DFT results

Ir$_{7}$Rh$_{3}$ (space group C2/m, monoclinic) was studied in optB86b-vdW, where its density of states N(E) averaged over approximately E$_{F}$ ± 0.2 eV equals 1.041 states/eV per atom.
The (101) surface of ZrBi (space group P4/nmm, tetragonal) (13.4-Å-thick slab) was studied in rMS-RPBEl, where its work function φ equals 3.22 eV.
Within PET-MAD-S 1.6 (machine-learned potential), In$_{4}$AlAs$_{3}$Sb$_{2}$ (space group Cm, monoclinic) is found to have a lowest zone-center optical phonon frequency (negative if imaginary) of 40.67 cm⁻¹.
A neutral Pt-on-Pd antisite in PtPdSi (space group P4/nmm) (24-atom cell, from the pure elements) was studied in MACE-MPA-0 (machine-learned potential), where its formation energy equals 0.15 eV.
The neutral hydrogen interstitial (H$_{\mathrm{i}}$) in Y$_{2}$Co$_{4}$Si$_{3}$P (space group P4mm, tetragonal) (calculated in a cell of 40 atoms) was studied in DFT (PBEsol) (remark: doubtful: the average over energy may be far from the value at the Fermi level itself, and can even change the other way), where its spin polarisation of the electronic states near the Fermi level equals 7.94 %.
Within r2SCAN+rVV10, a two-dimensional structure of NiSeS (space group R-3m, rhombohedral) (layer count 2) is found to have a work function φ of 5.16 eV.
Within HSEsol, Li$_{2}$UN$_{2}$ (space group P-3m1, trigonal) is found to have a largest on-site spin moment of 1.946 Bohr magnetons.
A neutral Al vacancy (site 1 of 3) in Y4PtAl3 (space group Pmm2) (32-atom cell, from the pure elements) was studied in SevenNet-0 (machine-learned potential), where its formation energy equals 0.97 eV.